{"compound": "Zn0.67Mg0.33O (wurtzite), Ga content 8.33% of cation sites, compensating cation vacancies 4.17% of cation sites", "system": "cell and ions relaxed to zero stress, single Zn26Mg16Ga4O48 SQS cell", "method": "LDA", "remark": "not checked against measurements", "piezoelectrically stiffened longitudinal sound velocity along the c axis [km s⁻¹]": 6.31}